PbAl2O4 (lead aluminate) (Ama2) by DFT (r2SCAN) → largest Pockels coefficient 3.19 pm/V, largest n3r 20.9 pm/V, largest n3r over the permittivity along the field 1.06 pm/V
TaCoSi (Pnma) by HSE06 + spin-orbit coupling → undoped carriers of each sign (300 K) 7e+20 per cm³, undoped carriers of each sign (600 K) 8.1e+20 per cm³, undoped carriers of each sign (900 K) 9.8e+20 per cm³
Y2(CO3)3 (yttrium carbonate) (I213) by DFT (r2SCAN) → highest polar longitudinal frequency 1592 cm-1
Ca9Sn3N2 (P-3m1), at 300 K by DFT (r2SCAN) (remark: metallic, and in good metals electrons carry most of the heat; the lattice part leaves out scattering by electrons, so may be too high) → lattice thermal conductivity 3.2 W/(m K), isotopically pure lattice thermal conductivity 3.2 W/(m K), lattice thermal conductivity in 100 nm grains 2.3 W/(m K), lattice thermal diffusivity 2.1 mm²/s, isochoric heat capacity 1.49 MJ/(m³ K), heat capacity weighted anharmonic linewidth percent of frequency 2.0